PBEsol predicts that chlorine replacing carbon (Cl_C) (site 2 of 3) in Ti₈C₅ (space group R3̄m) (1 in 10) has a mean density of states in a window of roughly ±0.4 eV centred on E_F of 0.476 states/eV per atom.

LDA predicts that Al₄Ga₃P₆As (space group Cm) has a theoretical largest energy gap near the Fermi level of 1.395 eV and a theoretical occupied-unoccupied gap of 1.395 eV.

HSE06 predicts that arsenic replacing silicon (As_Si) (site 2 of 5) in ordered Ge₀.₁₂₅Si₀.₈₇₅ (space group Pmm2) (1 in 28) has a theoretical largest energy gap near the Fermi level of 0.683 eV and a theoretical occupied-unoccupied gap of 0.000 eV.

r2SCAN gives Pd₆ScMg (space group P4/mmm) a lattice parameter along the a axis of 3.960 Å and a lattice constant c of 7.887 Å.

BLYP predicts that Hf substituting for Ti in TiF3 (space group Pm-3m) (1 in 8) (remark: doubtful: it includes the strain energy of another functional's geometry) has a substitution energy of -0.8 eV.

r2SCAN gives platinum replacing copper (Pt_Cu) in ZnCu₂GeTe₄ (space group I4̄2m) (1 in 10) a lattice parameter along the a axis of 6.040 Å, a lattice constant c of 12.00 Å, an average distance from the dopant site to its 4 nearest neighbors of 2.587 Å and a lattice volume change on a per-atom basis of 0.422 %.

r2SCAN+rVV10+SOC predicts that the (11-20) surface of CuGePS (space group R3m) (3.7 Å film) has a theoretical E_g^dir of 1.448 eV.

PBEsol+DMFT gives Cr₂Tl₄F₂I₅Cl (space group C2/m) a theoretical bandgap of 1.4 eV.

r2SCAN+D3(BJ) predicts that the ordered Mg₀.₂Cd₀.₈O(001) surface (space group I4/m) (6.9 Å film) (remark: doubtful: it includes the strain energy of another functional's geometry) has a surface energy γ of 1.0 J m⁻².

SCAN+rVV10 predicts that GaIn₂P₂As (space group Cm) has a theoretical bandgap of 0.7 eV.

HSE06 gives lithium replacing zinc (Li_Zn) (site 3 of 5) in Zn₅CdSe₃Te₃ (space group Cm) (1 in 15) a theoretical largest energy gap near the Fermi level of 1.958 eV and a theoretical occupied-unoccupied gap of 0.000 eV.

PBEsol predicts that vanadium replacing titanium in ZrGa2-type Al₂Ti (1 in 12) has a mean density of states in a window of roughly ±0.4 eV centred on E_F of 0.489 states/eV per atom.